| Compound | Case | Theory | Remark | Result |
|---|---|---|---|---|
| polar orthorhombic (Pca21) HfO2 with Ba on 3.12% of the cation sites and compensating vacancies on 1.56% of the O sites | (111) film at -1% biaxial strain, one quasi-random Hf31BaO63 cell, uniform polarization reversal through the tetragonal structure | HSE06 on r2SCAN+rVV10 geometries | - | calculated bandgap energy (at the transition state) 5.4 eV |
| interfacial Ti in the Cu(111)/N-TaN(0001) coincidence interface (N-terminated TaN, WC structure type) | one solute atom per 0.66 nm², matched at 4:3 surface cells, rotated by 30°, TaN strained by -0.6% and -0.6% | DFT (PBEsol) | the same calculation in r2SCAN missed its lab check; an idealized interface, with no sites tried inside the TaN; the two sides sheared, so it depends on the coverage; the fracture surfaces are metastable | free-surface minus interface segregation energy per solute atom (Rice-Wang, negative = embrittling), with the solute on the TaN fracture surface -0.93 eV |